Calculated properties

In₂Ti₃TeO₁₂ (P2)
functional: DFT-r2SCAN
elastic shear modulus: 84 GPa
elastic modulus (E): 216 GPa